First-principles data

monoclinic Mo8V3 [C2/m, no. 12], Nb_V (site 2 of 2), sublattice concentration 1/9 | r2SCAN | substitution energy 0.19 eV
MgBe5NiO8 [Immm] | AK13 | hole mass (harmonic mean over directions) 1.308 m_e
monoclinic SnCdAg2Te3Se [Cm, no. 8] | LDA | reflectance at 589 nm 29.27 % | refractive index at 589 nm 3.127 | extinction coefficient at 589 nm 0.807 | refractive index at 193 nm 1.354 | extinction coefficient at 193 nm 2.115
LiAlO2 [I41/amd], Cd substituting for Al, 1 in 10 | BEEF-vdW | net spin moment of the cell 0.999 μB | largest spin moment on one atom 0.202 μB
trigonal diiron nitride (Fe2N) [P-31m, no. 162], Al_Fe, dopant: Al, 5.56% | SCAN | density of states within about 0.4 eV of the Fermi level 0.801 states/eV per atom | spin polarisation near the Fermi level -29.31 % | net spin moment of the cell 34.47 μB | largest spin moment on one atom 2.252 μB
PdAu6In2 [C2/m], (100) surface, 8.9 Å film | HSE06 | work function 4.46 eV
cubic Ag3Pt [Pm-3m, no. 221], Bi_Pt, sublattice concentration 1/8 | r²SCAN+D3(BJ) | substitution energy 0.36 eV
orthorhombic Zr3CN [Imm2, no. 44] | HSE06 | volume 15.0 Å³ per atom
tetragonal ZnNi5Sc4 [P4/mmm, no. 123], (110) slab, 6.6 Å slab | PBEsol | work function 3.87 eV
triclinic Zn3Mg2S3O2 [P1, no. 1] | SCAN+rVV10 | formation energy -1.60 eV per atom
monoclinic RuK2Br6 [C2/m, no. 12], (110) slab, 11.7 Å slab | HSE06 | net magnetic moment 0.22 μB per atom
ZrMo3S5Te3 [P3m1], Se substituting for S (site 4 of 5), 1 in 20 | r²SCAN+D3(BJ) | density of states within about 0.4 eV of the Fermi level 0.204 states/eV per atom | spin polarisation near the Fermi level 24.15 % | net spin moment of the cell 3.256 μB | largest spin moment on one atom 0.347 μB
Ir2ZnAl [P4/mmm] | LDA | density of states within about 0.4 eV of the Fermi level 0.308 states/eV per atom
hexagonal In6AuCuPt4La6 [P-62m, no. 189] | r2SCAN | density of states within about 0.4 eV of the Fermi level 0.563 states/eV per atom | energy of mixing from La3Pt2CuIn3 and La3Pt2AuIn3 in the P-62m structure 1.253 meV/atom
Bi3AsS3 [P21/m], (010) surface, 8.2 Å film | LDA (remark: doubtful: it includes the strain energy of another functional's geometry) | surface energy 0.54 J/m²
In6Mg5Sr, film with its surfaces parallel to the (010) planes, ~7 Å thick ({110} of the parent tetragonal lattice), outermost In replaced by Al | HSE06 (remark: doubtful) | density of states within about 0.2 eV of the Fermi level 0.471 states/eV per atom
orthorhombic In3HfTi12 [Imm2, no. 44] | r2SCAN | formation energy -0.12 eV per atom
monoclinic BiMnCa2O6 [C2/m, no. 12], (010) slab, 5.6 Å slab | LDA (remark: not the ground state; doubtful: it includes the strain energy of another functional's geometry) | surface energy 0.68 J/m²
GeSiCSn [Pmm2], N substituting for C (next to 4 Sn), 1 in 8 | PBEsol | density of states within about 0.4 eV of the Fermi level 0.248 states/eV per atom
orthorhombic lanthanum yttrium oxide, (001) slab, 5.8 Å slab | HSE06 | surface energy 1.17 J/m²
La2TaN3O [Immm], (100) surface, 7.9 Å film | HISS | computed smallest direct gap 2.416 eV
orthorhombic ordered Rb0.5Li0.5Br [Immm, no. 71], (100) slab, 10.7 Å slab | PBEsol+D3 (remark: doubtful: it includes the strain energy of another functional's geometry) | surface energy 0.34 J/m²
vanadium (V), film with its surfaces parallel to the (111) planes, thickness ≈ 8 Å, Ti substituted for the outermost V | PBEsol | work function 3.14 eV
Ga2S3 [Cmc21], sheet, 2 layers | rVV10 | electron affinity 5.29 eV